{"formula": "Li3FeN2", "sg": "Ibam, No. 72", "xc": "DFT (PBEsol)", "longest distance from N to its first shell of neighbours [Å]": 2.138}
{"formula": "YGaAlN3", "sg": "Cm, No. 8", "case": "+1.5% uniaxial strain along [001]", "xc": "DFT (PBE)", "longest distance from N to its first shell of neighbours [Å]": 2.005, "mean transverse strain [%]": -0.413}
{"formula": "CuAlNBr", "sg": "I212121, No. 24", "xc": "DFT (PBEsol)", "longest distance from N to its first shell of neighbours [Å]": 1.907}
{"formula": "Sc3InAlN5", "sg": "Cm, No. 8", "case": "+1.2% biaxial strain in the (100) plane", "xc": "r2SCAN meta-GGA", "longest distance from N to its first shell of neighbours [Å]": 2.399, "strain normal to the (100) plane [%]": -0.612}